{"formula": "Al2SiO5", "sg": "Pnnm", "case": "Sb-for-Si substitution (SbSi), 1 in 4", "xc": "r²SCAN", "net spin moment of the cell [μB]": 1}
{"formula": "Ni3Sn (100)", "sg": "I4/mmm", "case": "5.6 Å film", "xc": "r²SCAN", "density of states within about 0.2 eV of the Fermi level [states/eV per atom]": 1.233}